- YBi(BO3)2 in R-3, #148: r2SCAN first-step weight loss due to O2 release 2.3 %
- La3BiO6 in P21/m: r2SCAN first-step weight loss due to O2 release 3.3 %